{"formula": "single-layer MoSi₂N₄/TiTe₂", "xc": "r2SCAN+rVV10 with HSE06 band edges", "remark": "this method failed a lab check: a barrier's change between two contacts, against spectra", "electron barrier [eV]": 1.37, "hole barrier [eV]": 1.01}